Computed values

At the r2SCAN+rVV10 level, a free-standing (111) film of 8 cation layers cut from monoclinic (P21/c) HfO2 (bare) (remark: not checked against measurements; the k-mesh can miss a band edge) shows an E_vac − E_VBM averaged over both surfaces of 7.18 eV, an electron affinity referenced to the mean vacuum level of the two surfaces of 2.77 eV and a calculated energy band gap (counting any surface states) of 4.42 eV.
According to one-shot HSE06 on r2SCAN+rVV10 orbitals and geometries, a free-standing (011) slab of polar orthorhombic (Pca21) Hf0.5Zr0.5O2 with 8 cation layers (polar c axis, layer-by-layer Hf/Zr ordering, 4 adsorbed H2O per face per 37 Å² surface unit cell) (remark: not checked against measurements; some molecules are loosely bound and turn easily; sensitive to the arrangement of H; the k-mesh can miss a band edge) has an ionization potential E_vac − E_VBM at the positively polarized surface of 4.90 eV, an ionization potential of the negatively polarized surface of 6.78 eV, a depth of the conduction band minimum below the vacuum level of the positive polar face of 0.47 eV, a χ (P⁻ surface) of 2.35 eV and a calculated energy band gap (counting any surface states) of 4.43 eV.
At the one-shot HSE06 on r2SCAN+rVV10 orbitals and geometries level, a free-standing (111) film of 5 cation layers cut from non-polar orthorhombic (Pbcn) ZrO2 (indexed on a 5.0 × 5.6 × 5.2 Å cell, with 2 × (O replaced by NH) on each face per 48 Å² cell) (remark: not checked against measurements; the Pbcn crystal isn't quite a minimum; it may have no barrier to the lower form; sensitive to the arrangement of H; only metastable; the k-mesh can miss a band edge) shows an E_vac − E_VBM averaged over both surfaces of 6.49 eV, an electron affinity referenced to the mean vacuum level of the two surfaces of 2.05 eV and a calculated energy band gap (counting any surface states) of 4.43 eV.
According to HSE06 on r2SCAN+rVV10 geometries, a freestanding (110)-oriented rutile TiO2 (P42/mnm) film 4 cation layers thick (under +2% biaxial strain, clean surfaces) (remark: this method missed its lab check; the k-mesh can miss a band edge) has a depth of the bulk valence band maximum below the average of the two surface vacuum levels of 7.92 eV.
At the one-shot HSE06 on r2SCAN+rVV10 orbitals and geometries level, a (100)-cut slab of θ-Al2O3 (C2/m) with 4 cationic layers and vacuum on both sides (Miller indices referred to a 11.8 × 2.9 × 5.6 Å cell, clean surface) (remark: this method missed its lab check; the k-mesh can miss a band edge) shows a depth of the bulk valence band maximum below the average of the two surface vacuum levels of 7.90 eV.
At the one-shot HSE06 on r2SCAN+rVV10 orbitals and geometries level, a free-standing (11-20) film of 10 cation layers cut from wurtzite (P63mc) ZnO (with 3 HF taken up on each face per 29 Å² cell) (remark: not checked against measurements; sensitive to the arrangement of H; the k-mesh can miss a band edge) shows an E_vac − E_VBM averaged over both surfaces of 7.96 eV, an electron affinity referenced to the mean vacuum level of the two surfaces of 4.98 eV and a calculated energy band gap (counting any surface states) of 2.99 eV.
At the r2SCAN+rVV10 level, an unsupported MgO(110) film (NaCl structure, Fm-3m, 10 cation layers) (2×2 supercell, 2 NH3 adsorbed on each surface per 50 Å² cell) (remark: the same calculation in HSE06 missed its lab check; sensitive to the arrangement of H; the k-mesh can miss a band edge) shows a depth of the bulk valence band maximum below the average of the two surface vacuum levels of 5.77 eV.
At the one-shot HSE06 on r2SCAN+rVV10 orbitals and geometries level, a free-standing (100) film of 6 cation layers cut from polar orthorhombic (Pca21) ZrO2 (polar axis c, 1×2 cell, bare, doped with 1 Ti for Zr per 51 Å² cell, dopants in the middle layers) (remark: not checked against measurements; includes the doped film's leaving its phase; the k-mesh can miss a band edge) shows an IP (surface with the higher vacuum level) of 8.32 eV, an IP (surface with the lower vacuum level) of 8.26 eV, an electron affinity (E_vac − EC), higher-E_vac face of 3.16 eV, an EA (lower-vacuum-level face) of 3.10 eV and a calculated energy band gap (counting any surface states) of 5.16 eV.
At the r2SCAN+rVV10 level, a free-standing (100) film of 2 cation layers cut from β (C2/m) Ga2O3 (indexed on a 12.2 × 3.0 × 5.8 Å cell, bare) (remark: the same calculation in HSE06 missed its lab check; the k-mesh can miss a band edge) shows a depth of the bulk valence band maximum below the average of the two surface vacuum levels of 7.40 eV.